At the r²SCAN+U+rVV10 level, Br2Cl4K2W (space group I4/m) shows a maximum sphere-projected spin moment of 1.26 μ_B. At the r²SCAN level, Nb8O3(PO4)(P2O7)7 (space group P1) shows a ΔE_hull of 26 meV/atom, a cohesive energy per atom of 5.81 eV atom⁻¹ and a ρ of 3.26 g/cc.